Simulation summary

* Cu6Zn2N (space group P4/mmm): SevenNet-0 (machine-learned potential) arithmetic mean of the Voigt and Reuss shear moduli 19.09 GPa, Young's modulus E in the Hill approximation 54.13 GPa, C11 183.6 GPa, C12 88.03 GPa, C13 90.61 GPa, C33 112.6 GPa
* hexagonal close-packed Ti, +1.5% shear strain between [11-20] and [1-100]: PBEsol N(E) within ~0.2 eV of E_F 1.136 states/eV per atom, mean Fermi speed 2.683 10⁵ m/s, energy relative to the unstrained structure 0.750 meV/atom, shear stress 0.775 GPa
* MgHgSe2 (space group R3m): PBEsol atomic volume 27.5 Å3/atom
* PdNiO2 (space group R-3m), +0.5% biaxial strain in the (0001) plane: r²SCAN-L N(E) within ~0.2 eV of E_F 0.617 states/eV per atom, mean Fermi speed 2.960 10⁵ m/s, energy relative to the unstrained structure 0.350 meV/atom, average in-plane stress (σ_xx + σ_yy)/2 (tensile > 0) 1.474 GPa